Relaxed structures from a DFT study of O2 adsorbed on fluorinated rutile GeO2(110), with 5.6 terminal F and 5.6 bridging F per nm²

They can include metastable forms and reference structures, such as a clean host or a free molecule. Learned potentials proposed many of the starting structures, and made any amorphous part.

A slab (F24Ge48O86, net moment 2 μB), relaxed in r2SCAN+rVV10 with the first 78 atoms held:
158
Lattice="10.6193 0 0 3.3333 10.0826 0 0 0 30" pbc="T T F"
F 0.001 0 5
F 2.326 1.68 5
F 4.652 3.361 5
F 6.977 5.042 5
F 9.302 6.722 5
F 11.627 8.402 5
F 6.473 0.841 5.663
F 8.798 2.521 5.663
F 11.123 4.201 5.662
F 2.83 5.882 5.662
F 5.155 7.562 5.662
F 7.481 9.243 5.663
Ge 0 0.001 6.717
Ge 2.326 1.681 6.717
Ge 4.651 3.361 6.717
Ge 6.977 5.042 6.717
Ge 9.302 6.722 6.717
Ge 11.627 8.403 6.717
O 8.725 0.173 6.83
O 4.22 1.508 6.831
O 11.05 1.853 6.83
O 6.546 3.189 6.831
O 2.756 3.534 6.83
O 8.871 4.869 6.831
O 5.082 5.214 6.83
O 11.197 6.55 6.83
O 7.407 6.895 6.83
O 2.903 8.23 6.83
O 9.733 8.575 6.83
O 5.228 9.91 6.83
Ge 5.31 0.001 6.934
Ge 7.635 1.681 6.933
Ge 9.961 3.361 6.933
Ge 1.667 5.042 6.933
Ge 3.992 6.722 6.933
Ge 6.318 8.403 6.933
O 6.473 0.841 8.081
O 8.798 2.521 8.082
O 11.123 4.201 8.081
O 2.829 5.882 8.081
O 5.155 7.562 8.081
O 7.48 9.243 8.081
O 0.001 0 8.687
O 2.326 1.681 8.687
O 4.651 3.361 8.687
O 6.977 5.042 8.687
O 9.302 6.722 8.687
O 11.628 8.402 8.687
Ge 1.163 0.841 9.883
Ge 3.489 2.521 9.883
Ge 5.814 4.201 9.883
Ge 8.139 5.882 9.883
Ge 10.465 7.562 9.883
Ge 12.79 9.243 9.883
O 8.341 0.704 9.957
Ge 6.473 0.841 10.008
O 4.604 0.977 9.957
O 10.666 2.385 9.957
Ge 8.798 2.521 10.009
O 6.93 2.657 9.957
O 2.373 4.065 9.957
Ge 11.123 4.201 10.009
O 9.255 4.338 9.958
O 4.698 5.745 9.957
Ge 2.83 5.882 10.008
O 11.581 6.018 9.957
O 7.023 7.426 9.957
Ge 5.155 7.562 10.008
O 3.287 7.699 9.958
O 9.349 9.106 9.957
Ge 7.481 9.243 10.008
O 5.612 9.379 9.957
O 0 0.001 11.112
O 2.326 1.681 11.112
O 4.651 3.361 11.112
O 6.976 5.042 11.112
O 9.302 6.722 11.112
O 11.627 8.403 11.112
O 6.473 0.84 11.884
O 8.798 2.521 11.885
O 11.124 4.201 11.885
O 2.83 5.882 11.885
O 5.155 7.562 11.885
O 7.481 9.242 11.884
Ge 0.001 0 12.988
O 8.751 0.136 13.04
O 4.194 1.544 13.038
Ge 2.326 1.681 12.988
O 11.077 1.817 13.04
O 6.519 3.225 13.038
Ge 4.651 3.361 12.988
O 2.783 3.497 13.039
O 8.845 4.905 13.039
Ge 6.977 5.041 12.988
O 5.108 5.178 13.04
O 11.17 6.586 13.038
Ge 9.302 6.722 12.988
O 7.434 6.858 13.04
O 2.877 8.266 13.038
Ge 11.627 8.402 12.988
O 9.759 8.539 13.04
O 5.202 9.947 13.038
Ge 5.31 0 13.112
Ge 7.635 1.681 13.112
Ge 9.961 3.361 13.113
Ge 1.667 5.041 13.112
Ge 3.992 6.722 13.112
Ge 6.318 8.402 13.112
O 6.472 0.841 14.308
O 8.798 2.521 14.308
O 11.124 4.202 14.308
O 2.829 5.882 14.308
O 5.155 7.563 14.308
O 7.48 9.243 14.308
O 0.001 -0.001 14.913
O 2.328 1.68 14.914
O 4.652 3.359 14.914
O 6.977 5.04 14.913
O 9.303 6.721 14.914
O 11.628 8.401 14.914
Ge 1.163 0.84 16.06
Ge 3.489 2.52 16.064
Ge 5.814 4.201 16.06
Ge 8.14 5.881 16.061
Ge 10.465 7.561 16.061
Ge 12.791 9.242 16.061
O 8.368 0.667 16.163
O 4.579 1.012 16.171
O 10.692 2.348 16.163
O 6.904 2.692 16.166
O 2.4 4.028 16.166
O 9.229 4.373 16.166
O 4.725 5.709 16.163
O 11.555 6.054 16.166
O 7.05 7.388 16.163
O 3.261 7.734 16.166
O 9.375 9.07 16.163
O 5.587 9.415 16.166
Ge 6.474 0.84 16.276
Ge 8.798 2.52 16.277
Ge 11.124 4.2 16.277
Ge 2.83 5.881 16.277
Ge 5.155 7.562 16.277
Ge 7.481 9.241 16.276
F 0 0 17.331
F 2.321 1.68 17.33
F 4.653 3.365 17.331
F 6.977 5.041 17.331
F 9.302 6.722 17.332
F 11.627 8.402 17.332
F 6.479 0.835 17.994
F 8.799 2.519 17.994
F 11.124 4.2 17.994
F 2.831 5.881 17.994
F 5.157 7.561 17.994
F 7.484 9.234 17.994
O 4.089 1.688 19.684
O 4.657 0.905 20.402

A slab (F24Ge48O86, net moment 2 μB), relaxed in r2SCAN+rVV10 with the first 78 atoms held:
158
Lattice="10.6193 0 0 3.3333 10.0826 0 0 0 30" pbc="T T F"
F 0.001 0 5
F 2.326 1.68 5
F 4.652 3.361 5
F 6.977 5.042 5
F 9.302 6.722 5
F 11.627 8.402 5
F 6.473 0.841 5.663
F 8.798 2.521 5.663
F 11.123 4.201 5.662
F 2.83 5.882 5.662
F 5.155 7.562 5.662
F 7.481 9.243 5.663
Ge 0 0.001 6.717
Ge 2.326 1.681 6.717
Ge 4.651 3.361 6.717
Ge 6.977 5.042 6.717
Ge 9.302 6.722 6.717
Ge 11.627 8.403 6.717
O 8.725 0.173 6.83
O 4.22 1.508 6.831
O 11.05 1.853 6.83
O 6.546 3.189 6.831
O 2.756 3.534 6.83
O 8.871 4.869 6.831
O 5.082 5.214 6.83
O 11.197 6.55 6.83
O 7.407 6.895 6.83
O 2.903 8.23 6.83
O 9.733 8.575 6.83
O 5.228 9.91 6.83
Ge 5.31 0.001 6.934
Ge 7.635 1.681 6.933
Ge 9.961 3.361 6.933
Ge 1.667 5.042 6.933
Ge 3.992 6.722 6.933
Ge 6.318 8.403 6.933
O 6.473 0.841 8.081
O 8.798 2.521 8.082
O 11.123 4.201 8.081
O 2.829 5.882 8.081
O 5.155 7.562 8.081
O 7.48 9.243 8.081
O 0.001 0 8.687
O 2.326 1.681 8.687
O 4.651 3.361 8.687
O 6.977 5.042 8.687
O 9.302 6.722 8.687
O 11.628 8.402 8.687
Ge 1.163 0.841 9.883
Ge 3.489 2.521 9.883
Ge 5.814 4.201 9.883
Ge 8.139 5.882 9.883
Ge 10.465 7.562 9.883
Ge 12.79 9.243 9.883
O 8.341 0.704 9.957
Ge 6.473 0.841 10.008
O 4.604 0.977 9.957
O 10.666 2.385 9.957
Ge 8.798 2.521 10.009
O 6.93 2.657 9.957
O 2.373 4.065 9.957
Ge 11.123 4.201 10.009
O 9.255 4.338 9.958
O 4.698 5.745 9.957
Ge 2.83 5.882 10.008
O 11.581 6.018 9.957
O 7.023 7.426 9.957
Ge 5.155 7.562 10.008
O 3.287 7.699 9.958
O 9.349 9.106 9.957
Ge 7.481 9.243 10.008
O 5.612 9.379 9.957
O 0 0.001 11.112
O 2.326 1.681 11.112
O 4.651 3.361 11.112
O 6.976 5.042 11.112
O 9.302 6.722 11.112
O 11.627 8.403 11.112
O 6.473 0.841 11.884
O 8.798 2.521 11.885
O 11.123 4.201 11.885
O 2.829 5.882 11.885
O 5.155 7.562 11.885
O 7.481 9.243 11.884
Ge 0 0.001 12.988
O 8.751 0.137 13.039
O 4.194 1.545 13.04
Ge 2.326 1.681 12.988
O 11.077 1.817 13.039
O 6.519 3.225 13.039
Ge 4.651 3.361 12.988
O 2.783 3.498 13.039
O 8.845 4.905 13.04
Ge 6.976 5.042 12.988
O 5.108 5.178 13.038
O 11.17 6.586 13.039
Ge 9.302 6.722 12.988
O 7.434 6.858 13.039
O 2.876 8.267 13.039
Ge 11.627 8.403 12.988
O 9.759 8.539 13.039
O 5.202 9.947 13.039
Ge 5.31 0.001 13.112
Ge 7.635 1.681 13.112
Ge 9.961 3.361 13.113
Ge 1.667 5.042 13.112
Ge 3.992 6.722 13.112
Ge 6.318 8.403 13.112
O 6.473 0.841 14.308
O 8.798 2.521 14.308
O 11.124 4.201 14.308
O 2.83 5.882 14.308
O 5.155 7.562 14.308
O 7.481 9.242 14.308
O 0 0.001 14.914
O 2.325 1.682 14.913
O 4.651 3.363 14.914
O 6.975 5.043 14.914
O 9.301 6.723 14.913
O 11.627 8.403 14.914
Ge 1.163 0.841 16.061
Ge 3.488 2.521 16.06
Ge 5.813 4.202 16.064
Ge 8.139 5.882 16.06
Ge 10.464 7.563 16.061
Ge 12.79 9.243 16.061
O 8.367 0.669 16.166
O 4.578 1.013 16.163
O 10.692 2.349 16.166
O 6.903 2.694 16.165
O 2.398 4.03 16.166
O 9.229 4.374 16.163
O 4.724 5.71 16.17
O 11.553 6.055 16.163
O 7.049 7.39 16.166
O 3.26 7.735 16.164
O 9.375 9.07 16.166
O 5.586 9.416 16.163
Ge 6.472 0.841 16.277
Ge 8.798 2.522 16.277
Ge 11.123 4.202 16.277
Ge 2.829 5.883 16.276
Ge 5.155 7.564 16.276
Ge 7.48 9.243 16.277
F 0 0 17.332
F 2.325 1.681 17.331
F 4.649 3.357 17.331
F 6.981 5.042 17.331
F 9.302 6.722 17.331
F 11.627 8.403 17.332
F 6.471 0.841 17.994
F 8.798 2.522 17.994
F 11.123 4.203 17.994
F 2.823 5.887 17.994
F 5.152 7.57 17.994
F 7.479 9.244 17.994
O 5.209 5.04 19.681
O 4.641 5.818 20.404
